Simulation summary

DFT (r2SCAN) gives Ti2MnNiPt2Ga2 (space group P-4m2) a mean Bader charge (Ti) of 1.43 e, a mean Bader charge (Mn) of 0.35 e, a mean Bader charge (Ni) of -0.32 e, a mean Bader charge (Pt) of -1.53 e and a mean Bader charge (Ga) of 0.08 e.
r2SCAN+rVV10 gives monoclinic UCeBa$_{2}$As$_{4}$ (space group P2/m) a formation energy of -1.38 eV per atom.
DFT (r2SCAN) gives cubic Pt$_{4}$Y$_{3}$Ba$_{8}$O$_{18}$ (space group Pm$\bar{3}$m) a hydrostatic bulk modulus of 108 GPa.
DFT (r2SCAN) predicts that hexagonal Ga$_{3}$Rh$_{2}$NiZr$_{3}$ (space group P$\bar{6}$2m) has a volume of 16.5 Å³ per atom.
r2SCAN shifted to the HSE06 gap predicts that cubic PuNp$_{3}$O$_{8}$ (space group Pm$\bar{3}$m) has a direct absorption at 589 nm of 0.00 per μm and an efficiency of an ideal solar cell 0.5 μm thick by direct absorption of 16.1 %.
DFT (r2SCAN) predicts that tetragonal NbHf$_{5}$Si$_{4}$ (space group P4/m) has a volume of 17.6 Å³ per atom.
DFT (r2SCAN) predicts that monoclinic CoWY$_{2}$Si$_{2}$C (space group Cm) has a states at the Fermi level per eV per atom of its element (Y 4d) of 0.67, a states at the Fermi level per eV per atom of its element (W 5d) of 0.95, a states at the Fermi level per eV per atom of its element (Co 3d) of 0.92, a states at the Fermi level per eV per atom of its element (Si 3p) of 0.19 and a states at the Fermi level per eV per atom of its element (C 2p) of 0.17.
DFT (r2SCAN) gives cubic NbTi$_{7}$N$_{8}$ (space group Fm$\bar{3}$m) (remark: metallic, and in good metals electrons carry most of the heat) an electronic thermal conductivity by Wiedemann Franz at 300 K of 27 W/(m K), a bulk over shear modulus of 1.53, a longitudinal sound speed of 9.84 km/s, a transverse sound speed of 5.81 km/s, a mean sound speed of 6.44 km/s, a Debye temperature of 900 K and a minimum lattice thermal conductivity of 2.6 W/(m K).
DFT (r2SCAN) gives tetragonal Ir$_{4}$MnCa$_{2}$P$_{3}$ (space group P$\bar{4}$m2) a states at the Fermi level of 0.35 per eV per atom.
r2SCAN+rVV10 gives tetragonal perovskite PbCsIBr$_{2}$ (space group P4/mbm) a mean electron effective mass of 0.21 electron masses.
r2SCAN+rVV10 gives Th2CBr3 (space group C2/m) a mean Bader basin volume (Th) of 22.9 Å³, a mean Bader basin volume (C) of 17.9 Å³ and a mean Bader basin volume (Br) of 35.1 Å³.
DFT (r2SCAN) gives tetragonal Rh$_{4}$TaHf$_{5}$ (space group P4/mmm) a states at the Fermi level of 0.66 per eV per atom.